We ran HSE06-D3(BJ)//r2SCAN+rVV10 on the reaction N-[C6H12BO2]* + MoCl5 → N-MoCl4* + [C6H12BO2]Cl at a full inhibitor layer of pinacolborane (bound by HBpin + H* → BC6H12O2* + H2; 1.7 per nm²) on a-Si3N4 with 4.3 NH2/nm² and 4.3 NH/nm² (in-plane cell area 1.16 nm²) (remark: not checked against measurements; its edge-sharing tetrahedra may be unusually reactive; one patch of a glass that a learned potential made; the slab has a lower form) and found that its transition-state energy (relative to the separated reactants) is 1.24 eV, its reaction energy (from the separated reactants to the adsorbed products) is -0.52 eV and its reaction energy (from the separated reactants to the separated products) is -0.27 eV.
We ran HSE06-D3(BJ)//r2SCAN+rVV10 on the reaction O-H* + HfCl4 → O-HfCl3* + HCl at a full inhibitor layer of butanethiol (bound by BuSH + OH* → C4H9S* + H2O; 2.7 per nm²) on amorphous TiO2 with 4.1 OH per nm² (1.46 nm² cell) (remark: not checked against measurements; an unconfirmed saddle; one patch of a glass that a learned potential made) and found that its transition-state energy (relative to the separated reactants) is -1.22 eV, its activation barrier (from the adsorbed state) is 1.04 eV and its shift of the transition-state energy by the inhibitor (inhibited less uninhibited surface, each at its best site) is 0.45 eV.
When the reaction SiH(NMe2)3 → Si(NMe2)3* + H* (SiH(NMe2)3 = tris(dimethylamino)silane) at a full inhibitor layer of (dimethylamino)trimethylsilane (bound by SiMe3(NMe2) → SiC5H14N* + ½ H2; 2.0 per nm²) on W(110) (clean surface) (in-plane cell area 1.48 nm²) is calculated with optB88-vdW//r2SCAN+rVV10 (remark: not checked against measurements; from a constrained structure, not a true saddle), the transition-state energy (relative to the separated reactants) is 0.99 eV and the activation barrier (from the adsorbed state) is 1.85 eV.
We ran HSE06-D3(BJ)//r2SCAN+rVV10 on the reaction [CH3S]* + Hf(NMe2)4 → NMe2* + [CH3S]Hf(NMe2)3 (Hf(NMe2)4 = tetrakis(dimethylamido)hafnium) at a full inhibitor layer of methanethiol (bound by MeSH + OH* → CH3S* + H2O; 3.3 per nm²), less one molecule per cell, on OH-terminated amorphous HfO2 (6.7 OH nm⁻²) (in-plane cell area 1.19 nm²) (remark: not checked against measurements; from a constrained structure, not a true saddle; one patch of a glass that a learned potential made; the products lie above the transition state) and found that its transition-state energy (relative to the separated reactants) is -0.77 eV.